Computed values

r²SCAN+rVV10 gives C₂₄H₁₆Br₄Cu₂FeN₈ in P1̄, triclinic a compression modulus of 20 GPa.
DFT-r2SCAN predicts that FePt₄Rh₅ in P4/mmm, tetragonal has a compression modulus of 261 GPa.
r²SCAN+U gives ClMn₂O₄P in Pna2₁, orthorhombic a compression modulus of 78 GPa.
r²SCAN+rVV10 predicts that C3H6LiO7P in P-1 has a compression modulus of 20 GPa.
DFT-r2SCAN gives Ir₂NbV in P4/mmm, tetragonal a compression modulus of 281 GPa.
DFT-r2SCAN gives Ru₅ScV₄ in P4/mmm, tetragonal a compression modulus of 224 GPa.
DFT-r2SCAN gives C₂NiTm in Amm2, orthorhombic a compression modulus of 177 GPa.
DFT-r2SCAN predicts that GaInNi in F4̄3m, cubic has a compression modulus of 104 GPa.
r²SCAN+rVV10 predicts that BaIn₂Se₄ in Cccm, orthorhombic has a compression modulus of 30 GPa.
DFT-r2SCAN gives Ga₆InMg₅ in Immm, orthorhombic a compression modulus of 54 GPa.
r²SCAN+rVV10 gives ZnS2O6F2 in P-3 a compression modulus of 24 GPa.
DFT-r2SCAN gives MnPt2Sn4 in R-3m a compression modulus of 94 GPa.
DFT-r2SCAN gives Al₂CrCuIr₂Ti₂ in P4̄m2, tetragonal a compression modulus of 185 GPa.
DFT-r2SCAN predicts that AsCa₂MgP in Cmc2₁, orthorhombic has a compression modulus of 49 GPa.
DFT-r2SCAN predicts that Hf2MoAl3 in R-3m has a compression modulus of 147 GPa.
DFT-r2SCAN predicts that Y3Sc4Pt4 in Immm has a compression modulus of 99 GPa.
DFT-r2SCAN predicts that Cs8HfMo6O24 in C2/m has a compression modulus of 25 GPa.
DFT-r2SCAN gives Ag₄HfZn₅ in P4/mmm, tetragonal a compression modulus of 109 GPa.
DFT-r2SCAN predicts that shimazakiite-4O (B₂Ca₂O₅) has a compression modulus of 92 GPa.
DFT-r2SCAN predicts that BaF₈In₂ in C2/m, monoclinic has a compression modulus of 106 GPa.
r²SCAN+U gives ZnFeAlO4 in Imma a compression modulus of 196 GPa.
r²SCAN+rVV10 predicts that NiSe₆Ta₂ in C2/m, monoclinic has a compression modulus of 42 GPa.
DFT-r2SCAN predicts that ScCoB2 in Pnma has a compression modulus of 202 GPa.
DFT-r2SCAN gives AlAs₂Na₃ in Ibam, orthorhombic a compression modulus of 25 GPa.
r²SCAN+rVV10 predicts that NiGeS3 in C2/m has a compression modulus of 30 GPa.
r²SCAN+U predicts that LuMnO3 in Pnma has a compression modulus of 182 GPa.
DFT-r2SCAN predicts that Ga₃Ir₄NbY₂ in P4̄m2, tetragonal has a compression modulus of 153 GPa.
DFT-r2SCAN gives HfO₆Si₂ in C2/c, monoclinic a compression modulus of 106 GPa.
DFT-r2SCAN predicts that MgRh₉W₂ in P4/mmm, tetragonal has a compression modulus of 253 GPa.
r²SCAN+rVV10 predicts that Al₂Mg₂S₂Se₃ in P3̄m1, trigonal has a compression modulus of 41 GPa.
DFT-r2SCAN predicts that Nb₄Pt₂Rh₃ in C2/m, monoclinic has a compression modulus of 241 GPa.
DFT-r2SCAN predicts that AgAuS₃Te in P2₁/m, monoclinic has a compression modulus of 34 GPa.